With r2SCAN, we obtain for a Ti dopant on a Zr site (Ti_Zr) in HZO (HfZrO4) (space group P2_1) (alloy with ordered site occupancies) a nearest-neighbour distance d_NN of Ti (neighbour: O), charge -2 of 2.12 Å and a Ti off-site displacement, q = -2 of 0.07 Å. Calculations on a Zn atom (bonded to 4 O at 1.91 to 2.13 Å) in amorphous InGaZnO4 cooled from the melt at 3 K/ps (defect-free quenched configuration #8) with r2SCAN (remark: such values missed their lab check; a learned potential made the glass) yield a ⁶⁷Zn C_Q of -26.8 MHz and an EFG asymmetry parameter η of 0.26. With PBEsol on HSE06 geometries, we obtain for Ge on N's site in beta-Si3N4 (space group P63/m) (charge +2, spin 1/2, on the N site with 3 Si at a mean 1.73 Å, about C1 symmetry, nucleus: Si with 3 N at 1.69 to 1.72 Å and 1 Ge at 2.23 Å, 2.23 Å from the atom with the most spin) (remark: this charge is never the stable one; the isotropic part lacks core polarization) a ²⁹Si isotropic hyperfine coupling constant of -15.3 MHz and a ²⁹Si dipolar hyperfine coupling T (A∥ = a_iso + 2T) of -3.57 MHz. Calculations on an O atom (bonded to 1 Si at 1.63 Å and 2 Hf at 2.20 to 2.24 Å; 0.6 Å into the amorphous SiO2 from the SiO2/HfO2 interface nearest the channel's lower face) in a stack of Al-incorporated HfO2/SiO2 on Si(001) with HSE06 (remark: one small model of the interface) yield a ground-state O partial charge from intrinsic atomic orbitals of -0.85 e. With LAK on r2SCAN geometries, we obtain for a Ga atom (bonded to 4 O; to 5 O without the defect; 2.17 Å from the defect) at an O vacancy (charge +2; the missing O was bonded to 1 In and 3 Ga; nearest metals Ga at 2.2 Å, In at 2.3 Å, Ga at 2.5 Å, Ga at 2.6 Å and Ga at 3.0 Å) in In-Ga-Zn oxide (amorphous, 1:3:2 metal atomic ratio) (remark: such values missed their lab check; a learned potential made the glass) a C_Q (e²qQ/h) of ⁷¹Ga of -13.6 MHz. Calculations on the gas-phase dissociative electron attachment e⁻ + GeMe2F2 → GeMe2F + F⁻ with PBE0-D3(BJ)//ωB97X-D3(BJ) (remark: not checked against measurements) yield a 0 K thermochemical threshold energy of 2.34 eV. Calculations on a single Ti self-diffusion hop by the vacancy mechanism in titanium disilicide (TiSi2) (space group Cmcm) (d = 3.31 Å, Δ(x, y, z) = (0, -0.21, 0.5) in fractional coordinates) with LAK + a wind-force scattering model (remark: the same calculation in r2SCAN missed its lab check; its sign is often wrong in transition metals) yield an electron-wind coefficient K = Z*_wind ρ for current along the jump (negative for a push along the electron flow) of 294 uOhm cm. With LAK on r2SCAN geometries, we obtain for a Zn atom (bonded to 4 O; 3.69 Å from the defect) at an O vacancy holding one H (charge -1; as H on metal; the missing O was bonded to 1 In, 1 Ga and 1 Zn; nearest metals Ga at 1.8 Å, Zn at 2.1 Å, In at 2.7 Å, In at 3.0 Å and Zn at 3.0 Å) in In-Ga-Zn oxide (amorphous, 5:1:6 metal atomic ratio) (remark: such values missed their lab check; a learned potential made the glass; it may ionize in a larger cell; metals trap two of the electrons, and in HSE06 such forms are almost never as stable as charge +1; includes a lasting rearrangement of the glass) a ⁶⁷Zn C_Q of 38.2 MHz. Calculations on the aqueous reaction CH3C(O)OOH + Ge(OH)(GeH3)(SiH3)2 → CH3COOH + Ge(OH)(SiH3)2(OGeH3) (undissociated molecules at 1 mol/L in pure water, no explicit solvent) with DLPNO-CCSD(T)/CBS//B3LYP-D4 plus ωB97M-V/SMD solvation (remark: checked against only a few measurements) yield a reaction free energy at 25 °C of -366.3 kJ mol⁻¹. Calculations on e + CdH → Cd+ + H- + e (ion-pair production, gas phase) with CCSD(T)//ωB97X-D3(BJ) (remark: not checked against measurements) yield a 0 K thermochemical threshold energy of 8.90 eV. Calculations on an O vacancy near the amorphous Al2O3/β-Ga2O3(-201) interface (at a depth of 0.7 Å in amorphous Al2O3 from interface 2, with 2 Al and 2 Ga nearest neighbors) with TASK (remark: one site in one model; a metastable level in HSE06; a lower structure may be missing; the same calculation in HSE06 missed its lab check) yield a defect transition energy (+2/+1) measured upward from the top of the β-Ga2O3 valence band of 3.29 eV. Calculations on a Ga atom (bonded to 4 O; 3.65 Å from the defect) at an O vacancy (charge 0; the missing O was bonded to 1 Ga and 3 Zn; nearest metals Zn at 1.5 Å, Ga at 1.5 Å, Zn at 2.0 Å, Zn at 2.3 Å and Zn at 3.4 Å) in In-Ga-Zn oxide (amorphous, 1:3:6 metal atomic ratio) with r2SCAN (remark: not checked against measurements; a learned potential made the glass; with the core hole its sign may differ) yield an initial-state Ga 1s binding energy relative to the average for gallium in the defect-free film of 0.12 eV and a Ga 1s binding energy shift without final-state effects, relative to the same atom in the absence of the defect of -0.05 eV. Calculations on an O atom (bonded to 3 Si at 1.77 to 1.81 Å; 1.8 Å from the defect's centre; 3.7 Å into the amorphous SiO2 from the interface) at a Si dangling bond (backed by three O) (charge +1; 4.0 Å into the amorphous SiO2 from the interface) in a stack of SiO2 on Si(110) with r2SCAN ΔSCF on HSE06 geometries (remark: atoms' shifts narrowly missed their lab check; one small model of the interface; atoms move off their sites) yield a XPS binding-energy shift of O 1s from the same atom's defect-free value of 2.78 eV. Calculations on the initial uptake of HfCl4 after the inhibitor butylphosphonic acid (100 Pa; a full layer wherever it stays) on TiN(111), with a full layer of O in the places of the next N, and H on one O in three versus amorphous SiO2 with 4.1 OH per nm² (precursor at 10 Pa) with transition-state theory on rev-vdW-DF2//r2SCAN+rVV10 (no better than guessing on published processes) (remark: this method missed its lab check on sticking probabilities; first steps on ideal surfaces, not a film's selectivity; one patch of a glass that a learned potential made; the slab has a lower form; this approach missed its lab check on selectivity; uptake on SiO2 may be too high; uptake on oxidised TiN is rough) yield a log₁₀(r(oxidised TiN)/r(SiO2)), T = 150 °C of 0.0, a log₁₀(r(oxidised TiN)/r(SiO2)), T = 250 °C of 0.0 and a log₁₀(r(oxidised TiN)/r(SiO2)), T = 350 °C of 0.0. Calculations on the gas-phase reaction InCpMe2 → InMe2 + Cp with PBE0-D3(BJ) yield a r_min(In–C), leaving ligand, reactant of 2.388 Å, a d_max(In-C) to the leaving ligand in the reactant of 3.315 Å, a Wiberg-Mayer bond order to the leaving group (total) of 0.90, a total Bader charge of the departing ligand in the reactant complex of -0.52 e and a vertical electronic dissociation energy (unrelaxed fragments) of 295 kJ mol⁻¹. With DD-RSH-CAM, we obtain for a Sn dopant on a C site (Sn_C) in 4H-silicon carbide (substitutional site 2b, coordination number 4 with Si ligands, mean bond length at the site 1.88 Å) an ε(+2/+1) − E_v of 0.58 eV, an E_c − ε(+2/+1) of 2.76 eV, an ε(+1/0) − E_v of 1.07 eV and an E_c − ε(+1/0) of 2.27 eV. Calculations on the conversion of H2O and SiH2(OH)(SiH3) to SiH2(OH)2 and SiH4 in an aqueous medium (un-ionized molecules at 1 M in pure water, without explicit solvation) with LC-ωPBE-D3(BJ)/SMD//B3LYP-D4 (remark: checked against only a few measurements) yield a reaction free energy at 25 °C of -105.2 kJ mol⁻¹. Calculations on a vacancy on the Al sublattice (V_Al) in theta-alumina (charge +1, spin 1, on the Al site with 4 O at a mean 1.77 Å, about C1 symmetry, nucleus: O with 4 Al at 1.80 to 2.04 Å, 2.63 Å from the atom with the most spin) with HSE06 (remark: the state is in doubt) yield a spin-up minus spin-down p occupation in the atom's PAW sphere of 0.026 electrons. With r2SCAN ΔSCF on HSE06 geometries, we obtain for an Al atom (bonded to 4 O at 1.75 to 1.87 Å; 0.7 Å into the amorphous Al2O3 from the SiO2/Al2O3 interface nearest the channel's lower face) in a stack of Al2O3/SiO2 on Si(001) (remark: atoms' shifts narrowly missed their lab check; one small model of the interface; a final state kept from drawing electrons into an empty level; the frozen core made Al's shifts 12% off in test molecules) a ΔBE(Al 2p) vs. the amorphous Al2O3 interior mean of 0.80 eV. With r2SCAN, we obtain for P-doped Rh Σ5 (210)[001] symmetric tilt grain boundary (fcc) (preferred segregation site, areal solute density 1/0.81 nm⁻²) a nearest Rh neighbour distance from the P solute of 2.22 Å, a Bader charge of the P solute of 0.12 e and a Voronoi atomic volume of segregated P of 11.1 Å3. Calculations on the etch step (*Si)SiF3 + F2(g) → *SiF + SiF4(g) (F2 breaking the last Si-Si back bond; once the site has reacted with 2 HF) on Si(100)-(2×1) slab fully H-capped at the dimers, one H per dimer atom (cell area 1.18 nm²) with ωB97M-V//r2SCAN+rVV10 (remark: not checked against measurements) yield a reaction energy ΔE = E(separated products) − E(separated reactants) of -8.07 eV. Calculations on the reaction Si-N + H2 → Si-H + H-N of one molecule with one Si-N bond in silicon-rich a-SiN:H ([H] = 13 at.%, cell composition Si52N56H16) (at one 1.79 Å bond picked for a low product, with the attacked Si bonded to 3 N and 1 Si, and the leaving N to 3 Si at angles of 111° and 128° to the bond, in the product) with r2SCAN+rVV10 (remark: the glass is a bond-switching model) yield an attacked-Si Bader charge of 2.17 e, a q_Bader(leaving N) of -1.98 e, an atoms-in-molecules (AIM) net charge of the molecule's attacking hydrogen of -0.68 e and a Bader charge of the transferred hydrogen of 0.44 e. Calculations on the reaction Si-Si + NH3 → Si-NH2 + H-Si of one molecule with one Si-Si bond in amorphous Si44O66 (SiOₓ, x = 1.5) (at one 2.34 Å bond picked as typical, with the attacked Si bonded to 2 O and 2 Si, and the leaving Si to 4 Si at angles of 96°, 97° and 104° to the bond) with rev-vdW-DF2 on r2SCAN+rVV10 geometries (remark: the same calculation in r2SCAN+rVV10 missed its lab check on reaction energies; the glass is a bond-switching model) yield a reaction energy ΔE referenced to the isolated molecule and the bare glass, negative if favorable of 0.67 eV. With LDA on r2SCAN geometries, we obtain for [001](110) slip in nickel monoaluminide (NiAl) (space group Pm-3m) (3% tensile strain normal to the plane, including the work done against the constant normal stress) (remark: not checked against measurements) an unstable stacking-fault energy, relaxed only along the normal of 996 mJ/m².